trigonal titanium niobium vanadium nitride (TiNbV2N4) (space group P3m1) (under biaxial strain of -1.5% in the (0001) plane) was studied in WC, where its density of states within about 0.2 eV of the Fermi level equals 0.457 states/eV per atom. tetragonal B1 Ca1 N1 Si1 (space group P4/nmm) was studied in vdW-DF-cx, where its density of states within about 0.2 eV of the Fermi level equals 0.192 states/eV per atom. Within optB86b-vdW, Nb2InC MAX phase (under biaxial strain of +0.75% in the (11-20) plane) is found to have a density of states within about 0.2 eV of the Fermi level of 0.465 states/eV per atom. Within DFT-PBE, rock-salt ZrN (space group Fm-3m) is found to have a density of states within about 0.2 eV of the Fermi level of 0.340 states/eV per atom and a mean Fermi velocity of 10.01 10⁵ m/s. tetragonal iridium platinum silicide (IrPtSi4) (space group P4/mmm) (shear strain of +4.5% between the [100] and [001] directions) was studied in DFT (r2SCAN), where its density of states within about 0.2 eV of the Fermi level equals 0.190 states/eV per atom. monoclinic Ag-In-Cu-Sn compound AgInCuSn (space group Pm) (uniaxial [001] strain of -3%, laterally clamped) was studied in DFT (LDA), where its density of states within about 0.2 eV of the Fermi level equals 0.336 states/eV per atom. HfPb (space group Pm-3m) was studied in DFT (LDA), where its density of states within about 0.2 eV of the Fermi level equals 1.238 states/eV per atom. Within DFT (r2SCAN), AgGa (space group Cmmm) (on the lattice of AgAl) is found to have a density of states within about 0.2 eV of the Fermi level of 0.244 states/eV per atom and a mean Fermi velocity of 12.45 10⁵ m/s. Within revPBE, monoclinic Ir-Cu-Al compound IrCuAl (space group C2/m) (pressure: 2 GPa) is found to have a density of states within about 0.2 eV of the Fermi level of 0.509 states/eV per atom. FeB-type YNi was studied in SCAN, where its density of states within about 0.2 eV of the Fermi level equals 0.692 states/eV per atom. Within DFT (r2SCAN), orthorhombic Ti-Mo-Rh-Co compound TiMoRhCo (space group Pmmm) (pressure: 7.5 GPa) is found to have a density of states within about 0.2 eV of the Fermi level of 1.052 states/eV per atom and a mean Fermi velocity of 3.966 10⁵ m/s. cubic Co-Au compound Co3Au (space group Pm-3m) (+4.5% axial strain in the [111] direction) was studied in DFT-PBEsol, where its density of states within about 0.2 eV of the Fermi level equals 1.087 states/eV per atom, its mean Fermi velocity equals 3.118 10⁵ m/s, its spin polarisation near the Fermi level equals -74.34 %, its largest spin moment on one atom equals 1.812 μB, its energy relative to the unstrained cell equals 24.57 meV/atom and its uniaxial stress, positive in tension equals 13.76 GPa.